r2SCAN run on 3C-silicon carbide (F-43m), defect pair of B at the Si position and a missing C atom (BSi–VC), 3C polytype, defect charge +1, C_3v-symmetric configuration finished: interatomic distance d_B–C from the defect B, averaged over 3 adjacent C atoms = 1.639 Å, total spin moment m_spin = 0 μ_B